Calculated properties

* (1 0 0)-oriented BaAlSiF surface (P4/nmm), 12.6 Å slab: r2SCAN+SOC E_vac − E_CBM 3.16 eV
* (11-20)-oriented ordered MgSe0.5Te0.5 surface (R3m), 19.7 Å slab: r²SCAN E_vac − E_CBM 3.24 eV